Computed values

Task: estimate the r²SCAN+rVV10 result for Y2MgTe4 in Fd-3m.
Answer: volumetric mass density 4.86 g/cm3, E_hull (compound itself excluded from the hull) 11 meV atom⁻¹ and cohesive energy 4.40 eV/atom

Q: What does r²SCAN+rVV10 give for Sr2Cu2HfSe5 in C2/m?
A: The G is 29 GPa and the tensile modulus is 74 GPa.

Task: estimate the r²SCAN+rVV10 result for Bi4SeS5 in C2/m, no. 12 (remark: no self-trapped carrier was found).
Answer: EST (hole) 0.00 eV

Task: estimate the r2SCAN meta-GGA result for Ti4V7ReO28 in R3, no. 146.
Answer: volumetric mass density 3.08 g/cm3, E_hull (compound itself excluded from the hull) 37 meV atom⁻¹ and cohesive energy 6.11 eV/atom